Calculated properties

Within LDA, an NbOI2-type monolayer of TiOI2 (relaxed from a polar start) (remark: not checked against measurements) is found to have a lattice constant along the metal–oxygen chains of 3.689 Å and a unit-cell length along the halogen-bridged direction of 7.640 Å.